{"formula": "Hf3Mo2Pd", "sg": "Cmmm", "case": "(010) surface, 20.6 Å film", "xc": "MACE-MPA-0 (machine-learned potential)", "surface energy σ [J m⁻²]": 2.30}
{"formula": "Ba3Pd2Ge4 (barium palladium germanide)", "sg": "C2/m", "case": "(110) slab, 15.9 Å film", "xc": "r²SCAN", "surface energy σ [J m⁻²]": 0.75}
{"formula": "(010) intermetallic Ta2Co3Cu3 surface", "sg": "Cm", "case": "3.6 Å film", "xc": "HISS", "remark": "doubtful: it includes the strain energy of another functional's geometry", "surface energy σ [J m⁻²]": 1.51}
{"formula": "(10-10) intermetallic BaRh2In surface", "sg": "R-3m", "case": "6.7 Å film", "xc": "PET-OMAD-S (machine-learned potential)", "surface energy σ [J m⁻²]": 1.19}
{"formula": "RbGaP (rubidium gallium phosphide)", "sg": "C2/m", "case": "(010) slab, 5.9 Å film", "xc": "SevenNet-l3i5 (machine-learned potential)", "surface energy σ [J m⁻²]": 0.24}
{"formula": "(010) In3Ga2As3Sb2 surface", "sg": "Imm2", "case": "6.5 Å film", "xc": "GGA-PBEsol", "surface energy σ [J m⁻²]": 0.55}
{"formula": "OsTe2", "sg": "Pnnm", "case": "(010) surface, 9.6 Å film", "xc": "LDA", "remark": "doubtful: it includes the strain energy of another functional's geometry", "surface energy σ [J m⁻²]": 1.37}
{"formula": "(100) intermetallic TiNi2Al5 surface", "sg": "I4/mmm", "case": "7.8 Å film", "xc": "SG4", "remark": "doubtful: it includes the strain energy of another functional's geometry", "surface energy σ [J m⁻²]": 2.02}
{"formula": "BaV2CoO8 (barium vanadium cobalt oxide)", "sg": "P-3", "case": "(10-10) slab, 8.9 Å film", "xc": "LDA", "remark": "doubtful: it includes the strain energy of another functional's geometry", "surface energy σ [J m⁻²]": 0.82}
{"formula": "(100) AgZn2BO4 surface", "sg": "I-42m", "case": "4.7 Å film", "xc": "r²SCAN", "surface energy σ [J m⁻²]": 1.43}
{"formula": "(10-10) intermetallic SrIrRh2Ga4 surface", "sg": "R-3m", "case": "4.8 Å film", "xc": "r²SCAN", "remark": "doubtful: the cells may differ in a second way, such as a distortion that only some of them made, so their differences needn't come from the stated change", "surface energy σ [J m⁻²]": 1.42}
{"formula": "(100) Ti2W2CN surface", "sg": "I-4m2", "case": "4.2 Å film", "xc": "r²SCAN", "surface energy σ [J m⁻²]": 2.11}
{"formula": "(110) intermetallic TaRh2Al surface", "sg": "P4/mmm", "case": "10.2 Å film", "xc": "PET-OMAD-S (machine-learned potential)", "surface energy σ [J m⁻²]": 2.42}
{"formula": "(100) intermetallic Sr2Pd2Al surface", "sg": "Fdd2", "case": "7.7 Å film", "xc": "r2SCAN+rVV10", "remark": "doubtful: it includes the strain energy of another functional's geometry", "surface energy σ [J m⁻²]": 1.05}
{"formula": "(11-20) intermetallic BaMgCu2 surface", "sg": "P6_3/mmc", "case": "9.0 Å film", "xc": "GGA-PBEsol", "surface energy σ [J m⁻²]": 0.74}
{"formula": "Ba2SrS3 (barium strontium sulfide)", "sg": "P-3m1", "case": "(10-10) slab, 3.8 Å film", "xc": "HSE", "surface energy σ [J m⁻²]": 0.73}
{"formula": "YMn6Ge6 (yttrium manganese germanide)", "sg": "P6/mmm", "case": "(10-11) slab, 7.7 Å film", "xc": "r²SCAN", "surface energy σ [J m⁻²]": 1.31}
{"formula": "(100) AuAsTe surface", "sg": "C2/m", "case": "11.5 Å film", "xc": "PET-OMAD-S (machine-learned potential)", "surface energy σ [J m⁻²]": 0.51}
{"formula": "(110) ReSeTe surface", "sg": "F-43m", "case": "9.0 Å film", "xc": "LDA", "remark": "doubtful: it includes the strain energy of another functional's geometry", "surface energy σ [J m⁻²]": 1.27}
{"formula": "MgLu2TiO6", "sg": "R-3", "case": "(11-20) surface, 5.4 Å film", "xc": "r²SCAN", "surface energy σ [J m⁻²]": 1.21}
{"formula": "Zr2WVC4 (zirconium tungsten vanadium carbide)", "sg": "R3m", "case": "(11-20) slab, 6.3 Å film", "xc": "HSE12s", "remark": "doubtful: it includes the strain energy of another functional's geometry", "surface energy σ [J m⁻²]": 2.90}
{"formula": "(001) intermetallic Ni2Cu surface", "sg": "I4_1/amd", "case": "10.5 Å film", "xc": "r²SCAN", "surface energy σ [J m⁻²]": 2.11}
{"formula": "MgPb4Se5 (magnesium lead selenide)", "sg": "C2/m", "case": "(100) slab, 12.2 Å film", "xc": "WC", "remark": "doubtful: it includes the strain energy of another functional's geometry", "surface energy σ [J m⁻²]": 0.51}
{"formula": "(010) Ga3AlSeTe5 surface", "sg": "Cm", "case": "4.1 Å film", "xc": "PET-OMAD-S (machine-learned potential)", "surface energy σ [J m⁻²]": 0.26}
{"formula": "Cd3HgZnS5 (cadmium mercury zinc sulfide)", "sg": "R3m", "case": "(11-20) slab, 4.1 Å film", "xc": "PET-MAD-S 1.6 (machine-learned potential)", "surface energy σ [J m⁻²]": 0.33}
{"formula": "TiAlN (titanium aluminum nitride)", "sg": "I-4m2", "case": "(100) slab, 4.2 Å film", "xc": "rMS-RPBEl", "remark": "doubtful: it includes the strain energy of another functional's geometry", "surface energy σ [J m⁻²]": 1.06}
{"formula": "(010) intermetallic MnCu2Zn6 surface", "sg": "C2/m", "case": "7.6 Å film", "xc": "GGA-PBEsol", "remark": "not the ground state", "surface energy σ [J m⁻²]": 1.41}
{"formula": "CsHg2GaSe4 (cesium mercury gallium selenide)", "sg": "I222", "case": "(001) slab, 13.7 Å film", "xc": "r²SCAN", "surface energy σ [J m⁻²]": 0.14}
{"formula": "(001) pyrite-type SnN2 surface", "case": "12.7 Å film", "xc": "PET-MAD-S 1.6 (machine-learned potential)", "surface energy σ [J m⁻²]": 1.38}
{"formula": "(110) intermetallic MgTiZn2 surface", "sg": "Fm-3m", "case": "6.7 Å film", "xc": "GGA-PBEsol", "surface energy σ [J m⁻²]": 1.37}
{"formula": "YZnRhGe2 (yttrium zinc rhodium germanide)", "sg": "I-4m2", "case": "(100) slab, 6.0 Å film", "xc": "rMS-RPBEl", "remark": "doubtful: it includes the strain energy of another functional's geometry", "surface energy σ [J m⁻²]": 1.36}
{"formula": "(11-20) intermetallic Co4NiAl3 surface", "sg": "R3m", "case": "6.5 Å film", "xc": "EAM (force field)", "surface energy σ [J m⁻²]": 2.54}